DFT results

MnFeAu4Zn2 (P4/mmm, #123) / PET-OMat-S (machine-learned potential) / single-crystal elastic constant C44: 57.53 GPa / Poisson's ratio νH in the Hill approximation: 0.419 / longitudinal sound velocity vl (polycrystalline): 3.307 km s⁻¹ / shear sound speed (polycrystalline): 1.234 km s⁻¹ / Debye temperature from elastic constants: 165.5 K
Cd2SeO (P-4m2, #115) / MACE-MPA-0 (machine-learned potential) / single-crystal elastic constant C44: 16.37 GPa / Poisson's ratio νH in the Hill approximation: 0.401 / longitudinal sound velocity vl (polycrystalline): 3.496 km s⁻¹ / shear sound speed (polycrystalline): 1.421 km s⁻¹ / Debye temperature from elastic constants: 170.5 K
V2Mo3 (R-3m, #166) / MACE-MPA-0 (machine-learned potential) / single-crystal elastic constant C44: 122.2 GPa / Poisson's ratio νH in the Hill approximation: 0.349 / longitudinal sound velocity vl (polycrystalline): 6.812 km s⁻¹ / shear sound speed (polycrystalline): 3.277 km s⁻¹ / Debye temperature from elastic constants: 446.4 K
In2Ga2Al3Sb7 (R3m) / PET-OMat-S (machine-learned potential) / single-crystal elastic constant C44: 20.68 GPa / Poisson's ratio νH in the Hill approximation: 0.271 / empirical Vickers hardness estimate: 3.485 GPa / longitudinal sound velocity vl (polycrystalline): 3.896 km s⁻¹ / shear sound speed (polycrystalline): 2.184 km s⁻¹ / Debye temperature from elastic constants: 228.1 K
Mo2Co5NiAl4 (I4/mmm, #139) / EAM (force field) (remark: doubtful: it relaxed to a cell whose proportions differ from the given one's by over 8%) / single-crystal elastic constant C44: 71.48 GPa / Poisson's ratio νH in the Hill approximation: 0.360 / longitudinal sound velocity vl (polycrystalline): 4.879 km s⁻¹ / shear sound speed (polycrystalline): 2.281 km s⁻¹ / Debye temperature from elastic constants: 318.6 K
Rb3NbO4 (I-42m, #121) / SevenNet-l3i5+D3(BJ) (machine-learned potential) / single-crystal elastic constant C44: 8.59 GPa / Poisson's ratio νH in the Hill approximation: 0.405 / longitudinal sound velocity vl (polycrystalline): 3.522 km s⁻¹ / shear sound speed (polycrystalline): 1.409 km s⁻¹ / Debye temperature from elastic constants: 164.1 K
SrMnWO6 (P312, #149) / MACE-MPA-0 (machine-learned potential) / single-crystal elastic constant C44: 29.40 GPa / Poisson's ratio νH in the Hill approximation: 0.303 / longitudinal sound velocity vl (polycrystalline): 5.004 km s⁻¹ / shear sound speed (polycrystalline): 2.659 km s⁻¹ / Debye temperature from elastic constants: 366.8 K
Sc4PtNi2Sn (R-3m, #166), at the lattice parameters of Sc4PtNi2Ga / MACE-MPA-0 (machine-learned potential) / single-crystal elastic constant C44: 19.66 GPa / Poisson's ratio νH in the Hill approximation: 0.399 / longitudinal sound velocity vl (polycrystalline): 4.624 km s⁻¹ / shear sound speed (polycrystalline): 1.898 km s⁻¹ / Debye temperature from elastic constants: 247.7 K